DFT results

[PBE] NbRh (space group P4/mmm): average DOS within approximately ±0.2 eV of the Fermi level = 0.847 states/eV per atom, mean Fermi velocity ⟨vF⟩ = 5.895 10⁵ m/s, directionally averaged bare plasma frequency = 7.459 eV, Drude ħω_p (ab-plane component) = 7.401 eV, c-axis unscreened plasma energy = 7.574 eV, orientation-averaged ρλ product = 5.799 10⁻¹⁶ Ω m²
[PBEsol] Pt2Ni2GeSi3 (space group Pm), -1.6% biaxial strain in the (001) plane: average DOS within approximately ±0.2 eV of the Fermi level = 0.259 states/eV per atom, strain-induced change in total energy = 6.309 meV atom⁻¹, mean in-plane normal stress in the tension-positive convention = -4.657 GPa
[PBE] NbTiSi4 (space group Amm2): average DOS within approximately ±0.2 eV of the Fermi level = 0.417 states/eV per atom
[PBEsol] Ta3NbC4 (space group Cmmm, #65), uniaxial strain ε = +1.5% along [001]: average DOS within approximately ±0.2 eV of the Fermi level = 0.325 states/eV per atom
[PW91] Mn6SnGeC2 (space group P4/mmm, #123): average DOS within approximately ±0.2 eV of the Fermi level = 0.723 states/eV per atom, spin polarization around the Fermi energy = -39.76 %, max. atomic spin moment ms = 1.066 Bohr magnetons
[PBE] ZrTi3Si3Ge (space group Pm, #6), +1.5% (010) biaxial strain, out-of-plane dimension fixed: average DOS within approximately ±0.2 eV of the Fermi level = 0.321 states/eV per atom, strain-induced change in total energy = 7.028 meV atom⁻¹, mean in-plane normal stress in the tension-positive convention = 4.443 GPa
[TPSS] HfMoN2 (space group P4/nmm, #129): average DOS within approximately ±0.2 eV of the Fermi level = 0.626 states/eV per atom
[PW91] Au5Bi (space group R32, #155) (remark: doubtful): average DOS within approximately ±0.2 eV of the Fermi level = 0.249 states/eV per atom
[PW91] CsGaOS (space group Pmm2, #25), in the CsInOS lattice (remark: doubtful): average DOS within approximately ±0.2 eV of the Fermi level = 0.081 states/eV per atom
[BLYP] Y2PICl2 (space group Pmmm, #47): average DOS within approximately ±0.2 eV of the Fermi level = 0.255 states/eV per atom
[PBEsol] CoNiGeSi (space group Pmn21), +2.4% uniaxial strain along [010]: average DOS within approximately ±0.2 eV of the Fermi level = 0.367 states/eV per atom
[PBE] Sn3PbSi (space group R3m), on the lattice of Sn3GeSi: average DOS within approximately ±0.2 eV of the Fermi level = 0.128 states/eV per atom
[PBE] CoCuAl2 (space group P4/mmm, #123): average DOS within approximately ±0.2 eV of the Fermi level = 0.408 states/eV per atom, mean Fermi velocity ⟨vF⟩ = 5.254 10⁵ m/s, spin polarization around the Fermi energy = 2.05 %, max. atomic spin moment ms = 0.483 Bohr magnetons
[PBEsol] HfTiC2 (space group C2/m): average DOS within approximately ±0.2 eV of the Fermi level = 0.149 states/eV per atom
[PBEsol] MoSb (space group P63/mmc, #194), in the CrSb lattice: average DOS within approximately ±0.2 eV of the Fermi level = 1.145 states/eV per atom, mean Fermi velocity ⟨vF⟩ = 3.088 10⁵ m/s, max. atomic spin moment ms = 0.000 Bohr magnetons
[PBE] Ti (space group Im-3m), at 5 GPa: average DOS within approximately ±0.2 eV of the Fermi level = 2.167 states/eV per atom, mean Fermi velocity ⟨vF⟩ = 3.097 10⁵ m/s
[PBE] Pt2Cu3Al5 (space group P4/mmm, #123), (001) in-plane biaxial strain of -1.5%: average DOS within approximately ±0.2 eV of the Fermi level = 0.275 states/eV per atom, strain-induced change in total energy = 2.769 meV atom⁻¹, mean in-plane normal stress in the tension-positive convention = -1.937 GPa
[r²SCAN] CrMoN2 (space group P63/mmc, #194) (remark: doubtful): average DOS within approximately ±0.2 eV of the Fermi level = 0.577 states/eV per atom
[rSCAN] BaSrAl7Ge (space group P4mm): average DOS within approximately ±0.2 eV of the Fermi level = 0.297 states/eV per atom
[LDA] HfMoS5 (space group I4mm, #107): average DOS within approximately ±0.2 eV of the Fermi level = 0.564 states/eV per atom
[PBEsol] fcc Nb: average DOS within approximately ±0.2 eV of the Fermi level = 1.525 states/eV per atom
[PBE+D3] Zn3PBi (space group Pmm2, #25): average DOS within approximately ±0.2 eV of the Fermi level = 0.240 states/eV per atom
[WC] LuYNi4Si4 (space group C2/m, #12), +1.5% (001) biaxial strain, out-of-plane dimension fixed: average DOS within approximately ±0.2 eV of the Fermi level = 0.625 states/eV per atom
[PBEsol] Sr2RuSnO6 (space group I4/m, #87), uniaxial strain ε = +1.6% along [001]: average DOS within approximately ±0.2 eV of the Fermi level = 0.510 states/eV per atom, spin polarization around the Fermi energy = -99.61 %, max. atomic spin moment ms = 1.379 Bohr magnetons, strain-induced change in total energy = 2.221 meV atom⁻¹, uniaxial stress (tension positive) = 3.521 GPa